* CaHBr(001) (P4/nmm) on Zn2SnO4(001) (Imma) [spinel (100)]: r²SCAN+rVV10 work of separation per unit area 0.368 J/m^2, smallest cross-interface atomic separation 2.63 angstrom, interface dipole potential step ΔV -0.595 eV
* Al(111) (Fm-3m) on HoRh(110) (Pm-3m): r²SCAN+rVV10 work of separation per unit area 2.66 J/m^2, smallest cross-interface atomic separation 2.40 angstrom, contact potential 0.309 eV
* RbIO3(11-20) (R3m) on AcOBr(001) (P4/nmm): r²SCAN+rVV10 work of separation per unit area 0.368 J/m^2, smallest cross-interface atomic separation 2.73 angstrom, interface dipole potential step ΔV -1.20 eV
* Rh(111) (Fm-3m) on RhF3(01-12) (R-3c): r²SCAN+rVV10 (remark: this method failed a lab check: work of separation) work of separation per unit area 1.51 J/m^2
* Im-3m Li(100) on Pm-3m ScRh3(100): r²SCAN+rVV10 work of separation per unit area 3.01 J/m^2, smallest cross-interface atomic separation 2.53 angstrom, contact potential -1.84 eV
* Pd(100) (Fm-3m) on NaI(100) (Fm-3m): r²SCAN+rVV10 (remark: this method failed a lab check: work of separation) work of separation per unit area 0.936 J/m^2
* ZrH2(101) (I4/mmm) on Mg(0001) (P6_3/mmc): r²SCAN+rVV10 work of separation per unit area 1.48 J/m^2, smallest cross-interface atomic separation 2.08 angstrom, contact potential -0.124 eV
* Im-3m K(110) on R-3m RbLaO2(10-14): r²SCAN+rVV10 (remark: this method failed a lab check: work of separation) work of separation per unit area 0.223 J/m^2
* ScAl3(110) (Pm-3m) on Mo3B2(100) (P4/mbm): r²SCAN+rVV10 work of separation per unit area 4.13 J/m^2, smallest cross-interface atomic separation 2.20 angstrom, contact potential 0.240 eV
* Mn3Ga(100) (I4/mmm) on Cu(110) (Fm-3m), fit 2: r²SCAN+rVV10 work of separation per unit area 3.09 J/m^2, smallest cross-interface atomic separation 2.33 angstrom, contact potential 0.0432 eV
* BaSnO3(100) (Pm-3m) on BaTiO3(100) (P4mm): r²SCAN+rVV10 work of separation per unit area 2.77 J/m^2, smallest cross-interface atomic separation 1.98 angstrom, interface dipole potential step ΔV -3.12 eV
* Hf2Si(101) (I4/mcm) on FeSn(20-21) (P6/mmm): r²SCAN+rVV10 work of separation per unit area 3.08 J/m^2, smallest cross-interface atomic separation 2.36 angstrom, contact potential -0.838 eV
* KCl(100) (Fm-3m) on BaSiF6(10-10) (R-3m): r²SCAN+rVV10 work of separation per unit area 0.222 J/m^2, smallest cross-interface atomic separation 2.67 angstrom, interface dipole potential step ΔV -0.289 eV
* GeS(001) (Pnma) on BiVO4(010) (Pbcn): r²SCAN+rVV10 work of separation per unit area 0.297 J/m^2, smallest cross-interface atomic separation 2.77 angstrom, interface dipole potential step ΔV -0.385 eV
* P-4m2 InGaP2(100) [zincblende (110)] on Pm-3m SrZrO3(100), fit 3: r²SCAN+rVV10 work of separation per unit area 0.964 J/m^2, smallest cross-interface atomic separation 2.22 angstrom, interface dipole potential step ΔV 1.83 eV
* Pnma TiSi(001) on P63/mmc Co(0001): r²SCAN+rVV10 work of separation per unit area 3.43 J/m^2, smallest cross-interface atomic separation 2.23 angstrom, contact potential -1.11 eV